| Formula | System | Functional | Remark | log10 of the uptake rate ratio of Ru(0001) to SiO₂ at 250 °C | log10 of the uptake rate ratio of Ru(0001) to SiO₂ at 350 °C |
|---|---|---|---|---|---|
| bare Ru(0001) vs. a-SiO₂ (4.1 OH/nm²) | initial uptake of bis(ethylcyclopentadienyl)ruthenium after the inhibitor benzotriazole (100 Pa; a full layer wherever it stays), gas-phase precursor at a pressure of 10 Pa | transition-state theory on optB88-vdW//r²SCAN+rVV10 (no better than guessing on published processes) | r2SCAN+rVV10 missed its lab check on sticking probabilities; first steps on ideal surfaces, not a film's selectivity; one patch of a glass that a learned potential made; the slab has a lower form; this approach missed its lab check on selectivity; uptake on Ru(0001) may be too high; uptake on SiO2 is rough | 17.6 | 15.8 |